Simulation summary

* low-density a-InGaZnO₄ (ρ = 4.75 g/cm³), O atom (bonded to 3 Zn at 1.84 to 1.96 Å), pristine, quenched model 6: LAK on r2SCAN geometries (remark: such values missed their lab check; a learned potential made the glass) ¹⁷O quadrupole coupling C_Q (eQV_zz/h) 4.19 MHz
* V_O defect in amorphous In-Ga-Zn oxide, In/Ga/Zn = 4/1/1, mean value over the sites: HISS (remark: a learned potential made the glass; not checked against measurements) minimum one-hop energy barrier for vacancy migration, charge +2 0.64 eV
* an O dangling bond (backed by two Hf) with added H near the interface of amorphous HfO2 on monolayer WSe2, 1.5 Å into the amorphous HfO2 from interface 1: HISS (remark: one site in one model; a lower structure may be missing; not checked against measurements) binding energy (positive if bound) relative to a free H atom (Fermi level at the VBM of monolayer WSe2) 4.05 eV, binding energy (positive if bound) relative to a free H atom (Fermi level at mid-gap of monolayer WSe2) 3.14 eV, binding energy (positive if bound) relative to a free H atom (Fermi level at the CBM of monolayer WSe2) 2.24 eV
* Si₃H₈(ads) on TiSi₂(021) (C49 structure, Si termination, a < c < b): rev-vdW-DF2 (remark: this method missed its lab check on binding energies; an adsorbate has partly split) adsorption free energy in the harmonic approximation at 200 °C and 10 Pa 0.34 eV, adsorption free energy in the harmonic approximation at 300 °C and 10 Pa 0.63 eV, adsorption free energy in the harmonic approximation at 400 °C and 10 Pa 0.91 eV